First-principles data

8H-silicon carbide, B_C defect (site 3 of 4), 12.5% B by HSE06 (remark: doubtful) -> net μ_spin per cell 0.222 μ_B, maximum local spin moment 0.091 μ_B
YGa2Al3N6 [Cm], neutral Al vacancy (site 3 of 3), 36-atom cell by PBE -> net μ_spin per cell 2.999 μ_B, maximum local spin moment 0.462 μ_B
ZnSnN2 (zinc tin nitride) [R3m, No. 160], neutral V_Sn defect, 28-atom cell by PBEsol (remark: doubtful: the moment doesn't fit the electron count, so bands are partly filled on this k-mesh) -> net μ_spin per cell 1.7 μ_B, maximum local spin moment 0.703 μ_B
MnIn2O4 [I41/amd, No. 141], Br_O defect, 1 in 16 by r2SCAN+rVV10 (remark: doubtful) -> net μ_spin per cell 0.042 μ_B, maximum local spin moment 4.136 μ_B
MgCd2Se3 [P3m1], As substituting for Se (site 2 of 6), 1 in 18 by PBE (remark: doubtful: the moment doesn't fit the electron count, so bands are partly filled on this k-mesh) -> net μ_spin per cell 0.556 μ_B, maximum local spin moment 0.121 μ_B
ScGe2SbTe5 [P3m1, No. 156], neutral V_Sb defect, 36-atom cell by PBE+rVV10L (remark: doubtful: the moment doesn't fit the electron count, so bands are partly filled on this k-mesh) -> net μ_spin per cell 0.531 μ_B, maximum local spin moment 0.037 μ_B
O3-NaRhO2, Pt_Rh defect, under +0.75% of biaxial strain in the (0001) plane, 1 in 7 by PBEsol -> net μ_spin per cell 0.999 μ_B, maximum local spin moment 0.440 μ_B
hexagonal lanthanum oxide [P-3m1, No. 164], neutral La_i defect, 30-atom cell by PBEsol (remark: doubtful: the moment doesn't fit the electron count, so bands are partly filled on this k-mesh) -> net μ_spin per cell 0.626 μ_B, maximum local spin moment 0.133 μ_B
Cd3SeTe2 [Cm, No. 8], Bi_Se defect, 1 in 5 by PBE (remark: doubtful) -> net μ_spin per cell 0.226 μ_B, maximum local spin moment 0.046 μ_B
WMoS2Se2 [Cm, No. 8], neutral S_W defect, 36-atom cell by PBE+D3(BJ) (remark: doubtful: the moment doesn't fit the electron count, so bands are partly filled on this k-mesh) -> net μ_spin per cell 0.661 μ_B, maximum local spin moment 0.076 μ_B
ordered In1.5Ga0.5O3 [R3, No. 146], Zn_Ga defect, 1 in 4 by LDA -> net μ_spin per cell 1 μ_B, maximum local spin moment 0.129 μ_B
NbCoPb [Imm2], Fe substituting for Co, under +3% of biaxial strain in the (110) plane, 25% Fe by PBEsol -> net μ_spin per cell 0.983 μ_B, maximum local spin moment 1.128 μ_B
Ba3BAsO3 [P63/mmc, No. 194], neutral Cu_i defect, 32-atom cell by PBE+D3(BJ) (remark: doubtful) -> net μ_spin per cell 0.200 μ_B, maximum local spin moment 0.101 μ_B
sulvanite-type copper tantalum sulfide [P-43m, No. 215], Co_Cu defect, 1 in 12 by AM05 -> net μ_spin per cell 2 μ_B, maximum local spin moment 1.520 μ_B
Mg3Zn4O7 [R3m], neutral Mg vacancy (site 2 of 3), 42-atom cell by r2SCAN+D4 (remark: doubtful: the moment doesn't fit the electron count, so bands are partly filled on this k-mesh) -> net μ_spin per cell 1.845 μ_B, maximum local spin moment 0.397 μ_B
YLuTa2O8 [C2, No. 5], neutral Ta_i defect, 24-atom cell by PBEsol -> net μ_spin per cell 1 μ_B, maximum local spin moment 0.315 μ_B
In2AlN3 [Cm, No. 8], Si_N defect (site 2 of 6), 8.33% Si by PBEsol (remark: doubtful) -> net μ_spin per cell 0.072 μ_B, maximum local spin moment 0.011 μ_B
GeBi2Sb2Te7 [P3m1, No. 156], neutral V_Sb defect (site 1 of 2), 36-atom cell by rev-vdW-DF2 (remark: doubtful) -> net μ_spin per cell 0.363 μ_B, maximum local spin moment 0.039 μ_B
Li2TaNbO6 [R3, No. 146], Hf_Nb defect, 1 in 4 by PBE -> net μ_spin per cell 0.995 μ_B, maximum local spin moment 0.109 μ_B
Mg2Ga3AlO8 [Imm2, No. 44], neutral V_Ga defect (4-fold site), 28-atom cell by LDA -> net μ_spin per cell 3 μ_B, maximum local spin moment 0.529 μ_B
HfZrGe2O8 [I-4, No. 82], Ga_Ge defect (site 1 of 2), 1 in 4 by PBEsol -> net μ_spin per cell 0.998 μ_B, maximum local spin moment 0.114 μ_B
TaMoS3Te [P3m1, No. 156], Ta-site vanadium, 1 in 4 by HSE06 -> net μ_spin per cell 1.843 μ_B, maximum local spin moment 1.523 μ_B
HfSiO4 (hafnium silicate) [I41/amd, No. 141], Sb_Si defect, 1 in 8 by r2SCAN -> net μ_spin per cell 1 μ_B, maximum local spin moment 0.136 μ_B
rock salt sodium fluoride [Fm-3m, No. 225], Hg_Na defect, 1 in 16 by r2SCAN -> net μ_spin per cell 1 μ_B, maximum local spin moment 0.431 μ_B
ordered Al0.5Ga0.5P [P-4m2, No. 115], neutral V_Ga defect, 32-atom cell by PBEsol (remark: doubtful: the moment doesn't fit the electron count, so bands are partly filled on this k-mesh) -> net μ_spin per cell 1.889 μ_B, maximum local spin moment 0.161 μ_B
ε-molybdenum trioxide, N_O defect (site 2 of 3), 1 in 24 by r2SCAN+rVV10 -> net μ_spin per cell 1 μ_B, maximum local spin moment 0.619 μ_B
AlBN2 [R3m, No. 160], Ge_Al defect, 1 in 7 by r2SCAN+rVV10 (remark: doubtful) -> net μ_spin per cell 0.156 μ_B, maximum local spin moment 0.008 μ_B
NiS2O8 [R3, No. 146], Cl_O defect (site 4 of 8), 1 in 24 by r2SCAN -> net μ_spin per cell 1 μ_B, maximum local spin moment 1.066 μ_B
TiSiC2 [P63mc, No. 186], neutral V_Ti defect, 32-atom cell by PBE -> net μ_spin per cell 0.001 μ_B
MoSSe, Cl substituting for Se in a sheet, 25% Cl by BLYP (remark: doubtful) -> net μ_spin per cell 0.234 μ_B, maximum local spin moment 0.058 μ_B
Sc2O3 (scandium oxide) [P-3m1, No. 164], N_O defect (6-fold site), 5.56% N by LDA -> net μ_spin per cell 0.999 μ_B, maximum local spin moment 0.445 μ_B
Al2NP [R3m, No. 160], Ge_P defect, 25% Ge by r2SCAN (remark: doubtful) -> net μ_spin per cell 0.136 μ_B, maximum local spin moment 0.023 μ_B